Compound	Symmetry	System	Functional	Result
YIrBi	P31m	Hf substituting for Y, 1 in 9	vdW-DF3-opt1	near-Fermi-level density of states (DOS, window half-width ≈ 0.4 eV) 0.482 states/eV per atom
Zr3Ti3Ge2Si	P-62m, hexagonal	-	PBEsol	near-Fermi-level density of states (DOS, window half-width ≈ 0.4 eV) 0.734 states/eV per atom
Ca2Pd4ZnSb3	P-4m2, tetragonal	-	PBEsol	near-Fermi-level density of states (DOS, window half-width ≈ 0.4 eV) 0.434 states/eV per atom
HfIn15Bi16	I-4m2	-	r²SCAN-L	near-Fermi-level density of states (DOS, window half-width ≈ 0.4 eV) 0.366 states/eV per atom
Mg2ZnNiO4	Pm, monoclinic	-	LDA	near-Fermi-level density of states (DOS, window half-width ≈ 0.4 eV) 0.305 states/eV per atom; spin polarization P close to the Fermi level -98.57 %; maximum local spin moment 1.516 Bohr magnetons
Ti2NiAs	P-1, triclinic	lead dopant on an arsenic site (Pb_As), 1 in every 8 substituted	SOGGA	near-Fermi-level density of states (DOS, window half-width ≈ 0.4 eV) 0.916 states/eV per atom
TaTi7N4	C2/m, monoclinic	dopants far apart	HSE06	near-Fermi-level density of states (DOS, window half-width ≈ 0.4 eV) 0.350 states/eV per atom
B2 TiRu	-	copper dopant on a titanium site (Cu_Ti), with 25% copper	r²SCAN-L	near-Fermi-level density of states (DOS, window half-width ≈ 0.4 eV) 0.699 states/eV per atom
MgY2AlN	P4/mmm, tetragonal	neutral magnesium-on-aluminum antisite (Mg_Al), 40-atom supercell	r2SCAN	near-Fermi-level density of states (DOS, window half-width ≈ 0.4 eV) 0.242 states/eV per atom
ZrIrGe	Pnma, orthorhombic	-	r²SCAN+rVV10	near-Fermi-level density of states (DOS, window half-width ≈ 0.4 eV) 0.516 states/eV per atom
CaFeCoC2	I-4m2, tetragonal	zirconium dopant on a calcium site (Zr_Ca), 1 in every 5 substituted	r2SCAN	near-Fermi-level density of states (DOS, window half-width ≈ 0.4 eV) 0.416 states/eV per atom
Pd5AgSi	P4/mmm, tetragonal	-	HSE06	near-Fermi-level density of states (DOS, window half-width ≈ 0.4 eV) 0.273 states/eV per atom